1. MgSc4 (space group I4/mmm, tetragonal): r2SCAN meta-GGA real part of the dielectric function at 633 nm -3.2, ε″(633 nm) 15
2. AuGa2Sc3 (space group P4/mmm, tetragonal): r2SCAN meta-GGA real part of the dielectric function at 633 nm -2.8, ε″(633 nm) 22
3. InSbSn (space group R3m, rhombohedral): r2SCAN+rVV10 real part of the dielectric function at 633 nm -20, ε″(633 nm) 30
4. HfNbSi (space group Pnma, orthorhombic): r2SCAN meta-GGA real part of the dielectric function at 633 nm 3.6, ε″(633 nm) 22
5. Th2Zn17-type Dy2Zn17: r2SCAN meta-GGA real part of the dielectric function at 633 nm -0.18, ε″(633 nm) 28
6. MgTi4Rh5 (space group P4/mmm): r2SCAN meta-GGA real part of the dielectric function at 633 nm 4.7, ε″(633 nm) 15
7. Ru3Sc4Si (space group P4/mmm, tetragonal): r2SCAN meta-GGA real part of the dielectric function at 633 nm -0.39, ε″(633 nm) 16
8. Ag5Ba4Pt2 (space group P2/m, monoclinic): r2SCAN meta-GGA real part of the dielectric function at 633 nm -0.57, ε″(633 nm) 11
9. Hf3Ni2Si3 (space group Cmcm): r2SCAN meta-GGA real part of the dielectric function at 633 nm 5.6, ε″(633 nm) 18
10. Ga2InMg (space group Pmmn, orthorhombic): r2SCAN meta-GGA real part of the dielectric function at 633 nm -40, ε″(633 nm) 26
11. ordered SrIn0.5Al0.5 (space group P4/mmm, tetragonal): r2SCAN meta-GGA real part of the dielectric function at 633 nm -6.4, ε″(633 nm) 13
12. AgBiYb (space group P6_3mc, hexagonal): r2SCAN+rVV10 real part of the dielectric function at 633 nm 13, ε″(633 nm) 12
13. Cu3Pd2Pt3 (space group C2/m, monoclinic): r2SCAN meta-GGA real part of the dielectric function at 633 nm -13, ε″(633 nm) 23
14. BaGeMg2Si (space group I4mm, tetragonal): r2SCAN meta-GGA real part of the dielectric function at 633 nm 13, ε″(633 nm) 18
15. NaTl-type LiCd (space group Fd-3m): r2SCAN meta-GGA real part of the dielectric function at 633 nm -12, ε″(633 nm) 2.4
16. Ca3Pd7B2 (space group R-3m): r2SCAN meta-GGA real part of the dielectric function at 633 nm -3.9, ε″(633 nm) 18
17. LaAu3Ga2 (space group C2/m): r2SCAN meta-GGA real part of the dielectric function at 633 nm -9.2, ε″(633 nm) 16
18. Ga3La4 (space group R-3, rhombohedral): r2SCAN meta-GGA real part of the dielectric function at 633 nm -4.6, ε″(633 nm) 24
19. AlGaMg (space group Pnma, orthorhombic): r2SCAN meta-GGA real part of the dielectric function at 633 nm 0.48, ε″(633 nm) 48
20. Sc2Au8Ga (space group Immm): r2SCAN meta-GGA real part of the dielectric function at 633 nm -8.4, ε″(633 nm) 21
21. Mo2NbVW (space group P2_1/m, monoclinic): r2SCAN meta-GGA real part of the dielectric function at 633 nm -2.4, ε″(633 nm) 27
22. Hf2PtRh (space group Pmc2_1, orthorhombic): r2SCAN meta-GGA real part of the dielectric function at 633 nm 6.3, ε″(633 nm) 16
23. Lu3Ru2Ge3 (space group Cmcm): r2SCAN meta-GGA real part of the dielectric function at 633 nm 3.3, ε″(633 nm) 16
24. AgCaIn3 (space group I4mm, tetragonal): r2SCAN meta-GGA real part of the dielectric function at 633 nm -5.0, ε″(633 nm) 26